Simulation summary

formula & space group & system & theory & remark & result & experiment \\
\hline
rhombohedral In$_2$Ga$_2$NSb$_3$ & R3m & - & MACE-MPA-0 (machine-learned potential) & - & volume 27.7 Å^3/atom & - \\
rhombohedral ordered MgSn$_{0.5}$Si$_{0.5}$O$_3$ & R3 & - & r²SCAN & - & c$_{33}$ 279.3 GPa; c$_{44}$ 85.48 GPa; ν$_H$ 0.256; longitudinal wave velocity of the polycrystalline aggregate 8.028 km s⁻¹; transverse elastic wave velocity in the polycrystal 4.600 km s⁻¹; θ$_D$^el 707.4 K & - \\
monoclinic Hg$_2$ZnTe$_3$ & C2 & uniaxially strained by +0.5% along [001] & PBEsol & - & E$_{strain}$ 0.093 meV per atom; axial stress under uniaxial loading (tensile positive) 0.213 GPa & - \\
hexagonal ScRuGe & P$\bar{6}$2m & - & PBEsol & - & N(E) within ~0.2 eV of E$_F$ 0.313 states/eV per atom & - \\
trigonal In$_3$NPAs & P3m1 & - & PET-OMAD-S (machine-learned potential) & without LO-TO splitting & top zone-centre optical mode 482 cm-1 & - \\
rhombohedral YScGa$_2$O$_6$ & R3 & lattice parameters set to YScAl$_2$O$_6$ values & mBJ & - & directionally averaged hole effective mass (harmonic mean) 3.275 mₑ & - \\
monoclinic FeCrSi$_2$ & P2$_1$ & uniaxially strained by +3% along [100] & PBEsol & - & longest Si–X distance (X = first-shell neighbor) 2.966 angstrom; mean transverse strain ε$_{trans}$ -0.953 % & - \\
orthorhombic TaW$_3$S$_8$ & Pmm2 & at 4 gigapascals & rSCAN & - & N(E) within ~0.4 eV of E$_F$ 0.199 states/eV per atom & - \\
monoclinic Ge$_3$Si$_8$C & Cm & - & GFN1-xTB (tight binding) & - & volume 21.4 Å^3/atom & - \\
CdCl2-type CoCl$_2$ & - & uniaxially strained by -0.8% along [11$\bar{2}$0] & vdW-DF-C09 & - & maximum local spin moment 2.463 Bohr magnetons; E$_{strain}$ 0.119 meV per atom; axial stress under uniaxial loading (tensile positive) -0.298 GPa & unstrained CoCl2 (rhombohedral, R-3m): ordered moment 3 μB (for Co, neutron diffraction) \\
MnAu & Pm-3m & - & PBEsol & not the ground state & volume 15.7 Å^3/atom & - \\
monoclinic KCrAs$_2$S$_7$ & C2 & - & SevenNet-0 (machine-learned potential) & without LO-TO splitting & top zone-centre optical mode 385 cm-1 & - \\
trigonal Se & P3$_1$21 & - & PET-OMat-S+D3(BJ) (machine-learned potential) & - & G$_{Hill}$ 14.79 GPa; Young's modulus (Voigt–Reuss–Hill average) 37.08 GPa; E − E(P3221) -0.25 meV per atom & shear modulus 9 GPa, Young's modulus 24 GPa \\
orthorhombic Sn$_3$SSe$_2$ & Cmmm & - & PBE & doubtful: it includes the strain energy of another functional's geometry & E − E(I4/mmm ordering) 1.225 meV per atom & - \\
SnGe2Te3 & Immm & - & r²SCAN & - & a-axis length 4.308 angstrom; unit-cell edge length b 6.116 angstrom; c 12.97 angstrom; mass per unit volume 6.286 g/cm^3; average nearest-neighbor distance 2.999 angstrom & - \\
Sr2ZrRuO6 & C2/m & -2.4% uniaxial strain along [001] & PBE & - & longest O–X distance (X = first-shell neighbor) 2.094 angstrom; mean transverse strain ε$_{trans}$ 0.825 % & - \\
tetragonal TaRuCoAl & P4mm & - & PBEsol & doubtful & ħω_p,c 1.970 eV & - \\
kesterite-type MgCu$_2$SnS$_4$ & - & uniaxially strained by +0.75% along [001] & PBE+D3(BJ) & - & directionally averaged hole effective mass (harmonic mean) 0.337 mₑ & - \\
rhombohedral ZrSi$_2$N$_4$ & R3m & - & rev-vdW-DF2 & - & theoretical energy band gap 2.16 eV & - \\
Rb2Ca2AsSb & P4mm & +1.5% biaxial strain in the (001) plane, other dimensions held & HSE06@PBE & - & theoretical energy band gap 2.02 eV & - \\
trigonal ordered Ga$_{0.5}$Al$_{0.5}$As & P3m1 & - & HSE06@PBE & - & theoretical energy band gap 1.57 eV & - \\
orthorhombic TaW$_3$ & Ama2 & uniaxially strained by +0.75% along [001] & EAM (force field) & - & volume 17.1 Å^3/atom & - \\
rhombohedral ordered Mg$_{0.2}$Cd$_{0.4}$Zn$_{0.4}$S & R3m & at 6 gigapascals & PBE & - & volume 21.1 Å^3/atom & - \\
rhombohedral MgNiO$_2$ & R$\bar{3}$m & -1.2% (0001) biaxial strain & PW91 & - & maximum local spin moment 1.548 Bohr magnetons & - \\
hexagonal Fe$_2$PBi & P$\bar{6}$m2 & at 5 gigapascals & PBE & - & N(E) within ~0.2 eV of E$_F$ 1.065 states/eV per atom; average Fermi velocity 2.208 10⁵ m/s; DOS spin polarization near E$_F$ -64.66 %; maximum local spin moment 1.007 Bohr magnetons & - \\
hexagonal ordered Ta$_{0.5}$Nb$_{0.5}$N & P$\bar{6}$ & - & PBE & - & volume 10.9 Å^3/atom & - \\
trigonal MgCdZnO$_3$ & P3m1 & uniaxially strained by +1.5% along [0001] & HSE06@PBE & - & theoretical E$_g$ (direct) 1.917 eV & - \\
trigonal ordered CuIn$_{0.5}$Ga$_{0.5}$O$_2$ & P$\bar{3}$m1 & - & LDA (VWN) & - & theoretical E$_g$ (direct) 0.984 eV & - \\
rhombohedral Sb$_2$Se$_3$ & - & - & PET-OMat-S+D3(BJ) (machine-learned potential) & - & G$_{Hill}$ 19.87 GPa; Young's modulus (Voigt–Reuss–Hill average) 51.22 GPa; c$_{11}$ 80.50 GPa; c$_{12}$ 27.67 GPa; c$_{13}$ 28.33 GPa; c$_{33}$ 46.97 GPa & - \\
trigonal In$_2$AlP$_2$As & P3m1 & - & HSE06 & - & theoretical E$_g$ (direct) 1.389 eV & - \\
orthorhombic Cu$_5$NiSn$_2$ & Pmm2 & uniaxial ε_[010] = +1.6%, ε$_⊥$ = 0 & r²SCAN & - & N(E) within ~0.2 eV of E$_F$ 0.348 states/eV per atom & - \\
monoclinic TiGeSi & C2/c & uniaxially strained by -1% along [001] & MACE-MPA-0 (machine-learned potential) & - & E$_{strain}$ 1.294 meV per atom; axial stress under uniaxial loading (tensile positive) -2.780 GPa & - \\